First-principles data

formula	symmetry	method	remark	ΔH$_{mix}$ relative to Hf$_2$TiSnS$_8$ (P2/m) and Hf$_2$TiSnTe$_8$ (P2/m) [meV/atom]
Hf$_2$S$_3$SnTe$_5$Ti	Pm	vdW-DF-cx	doubtful: it includes the strain energy of another functional's geometry	32.44